r²SCAN-D4//rev-vdW-DF2 run on gaseous Ga2(C8H15N2)2(Et)4 in the saturated vapor over solid Ga2(C8H15N2)2(Et)4 (C8H15N2 has SMILES CCC(C)N=C1CCC[N-]1), hypothetical molecular crystal, P21/c, primitive cell containing 2 f.u., structure prototype: the Al analog (remark: the same calculation in rev-vdW-DF2 missed its lab check on differences between like compounds; melting and decomposition are ignored; this method overstates metal-organics' vapor pressures, on average over tenfold) finished: mole fraction x at the 1 Torr vapor-pressure temperature = 8.4e-05
r²SCAN+rVV10//rev-vdW-DF2 run on gaseous GaC3H7S2 in the saturated vapor over solid Ga2(C2H4S2)2(Me)2 (C2H4S2 has SMILES [S-]CC[S-]), molecular crystal, sp. gr. P1̄, Z(primitive) = 1 (remark: the same calculation in rev-vdW-DF2 missed its lab check on differences between like compounds; melting and decomposition are ignored; a free molecule has an imaginary mode) finished: mole fraction x at the 1 Torr vapor-pressure temperature = 0.10
PBE0-D4//rev-vdW-DF2 run on gaseous In2(OtBu)6 in the saturated vapor over solid In2(OtBu)6, molecular crystal, space group P-1, 1 formula unit per primitive cell, an ordered model of a disordered crystal (remark: the same calculation in rev-vdW-DF2 missed its lab check on differences between like compounds; melting and decomposition are ignored; this method overstates metal-organics' vapor pressures, on average over tenfold; a very soft mode may overstate the entropy and pressure) finished: mole fraction x at the 1 Torr vapor-pressure temperature = 1
PBE0-D4//rev-vdW-DF2 run on gaseous Zn2(C5Me5)2 in the saturated vapor over solid Zn2(C5Me5)2, molecular crystal in the P1̄ structure, primitive cell of 2 formula units (remark: the same calculation in rev-vdW-DF2 missed its lab check on differences between like compounds; melting and decomposition are ignored; this method overstates metal-organics' vapor pressures, on average over tenfold; a very soft mode may overstate the entropy and pressure) finished: mole fraction x at the 1 Torr vapor-pressure temperature = 1